Simulation summary

Q: What does GGA-PBEsol give for FeIr4ZnGa2 (P4/mmm)?
A: The incompressibility is 252 GPa.

Task: estimate the GGA-PBEsol result for ScTiGe (P4/nmm).
Answer: D(E) averaged from about 0.4 eV below to about 0.4 eV above E_F 0.893 states/eV per atom

Q: What does GGA-PBEsol give for Rh2Cu3Ni3 (Pmmn) ((2+2) SL)?
A: The calculated band-gap energy is 0.00 eV.

Task: estimate the GGA-PBEsol result for Ag4InGa (C2/m) ((2+2) SL).
Answer: mean atomic volume 17.4 Å^3/atom

Task: estimate the GGA-PBEsol result for SrNi2GaSi (P4/nmm).
Answer: mean atomic volume 16.4 Å^3/atom

Task: estimate the r²SCAN result for MoCo3Ni4 (I4/mmm).
Answer: mean atomic volume 11.2 Å^3/atom

Q: What does GGA-PBEsol give for BaRh3Pb2 (P6/mmm)?
A: The formation energy per atom is -0.22 eV/atom.

Q: What does GGA-PBEsol give for HfTiZr2Ta4Ge4 (P4mm) ((2+2) SL)?
A: The mean atomic volume is 17.8 Å^3/atom.